a β-Ga2O3/β-Al0.75In0.25GaO3 heterostructure (substrate: β-Al0.75In0.5Ga0.75O3(−201)) was studied in a dielectric-dependent hybrid+SOC (remark: this method failed a lab check: barrier for holes), where its valence band offset ΔE_v (positive if lower in β-Al0.75In0.25GaO3) equals -0.0227 eV.
Within a dielectric-dependent hybrid+SOC, Ba0.5Pb0.5ZrO3/LaAl0.25Sc0.75O3 on Ba0.5Pb0.5Hf0.5Ti0.5O3(001) is found to have a valence band offset ΔE_v (positive if lower in LaAl0.25Sc0.75O3) of 0.544 eV, a calculated band gap E_g of Ba0.5Pb0.5ZrO3 of 4.04 eV and a calculated band gap E_g of LaAl0.25Sc0.75O3 of 6.22 eV.